Computed values

When K3NaZn2Sn2 [No. 6] is calculated with r2SCAN, the density-of-states mass of conduction electrons is 1.1 mₑ, the effective density of states in the conduction band at 300 K is 2.8e+19 per cm³, the energy separation to the next conduction band is 0.67 eV, the effective mass of holes is 0.89 mₑ, the hole DOS mass m_dh is 1.2 mₑ and the effective valence band density of states (300 K) is 3.4e+19 per cm³.